r2SCAN+U predicts that B6CuO13Zn3 (space group #8) has a shear modulus of 89 GPa and a Young's modulus of 233 GPa.
r2SCAN meta-GGA gives Cr3Mo2O12 (space group Pbcn) a shear modulus of 36 GPa and a Young's modulus of 84 GPa.
DFT-LDA predicts that tetragonal CrMoB$_2$ (space group I4$_1$md, no. 109) has a shear modulus of 225 GPa and a Young's modulus of 553 GPa.
r2SCAN meta-GGA predicts that BiGaO3 (space group Ia-3) has a shear modulus of 53 GPa and a Young's modulus of 139 GPa.
r2SCAN meta-GGA predicts that Ca4SnSe4S (space group C2/m) has a shear modulus of 34 GPa and a Young's modulus of 85 GPa.
r2SCAN+rVV10 gives triclinic CaNa$_7$Si$_8$O$_7$N$_9$ (space group P1, no. 1) a shear modulus of 72 GPa and a Young's modulus of 179 GPa.
r2SCAN meta-GGA predicts that tetragonal AlBe$_2$Au$_4$Ir$_2$ (space group I4/mmm, no. 139) has a shear modulus of 57 GPa and a Young's modulus of 155 GPa.
r2SCAN+U predicts that NiTi(PO4)2 (space group C2/m) has a shear modulus of 71 GPa and a Young's modulus of 173 GPa.
r2SCAN+rVV10 predicts that rhombohedral PbTeSe$_3$ (space group R3c, no. 161) has a shear modulus of 10 GPa and a Young's modulus of 26 GPa.
DFT (PBEsol) predicts that monoclinic Pt$_3$Si has a shear modulus of 69 GPa and a Young's modulus of 188 GPa.
r2SCAN+rVV10 predicts that Na5Li(C2O4)3 (space group P-1) has a shear modulus of 21 GPa and a Young's modulus of 55 GPa.
r2SCAN+U gives Mg5Cd2NiO8 (space group P4/mmm) a shear modulus of 91 GPa and a Young's modulus of 230 GPa.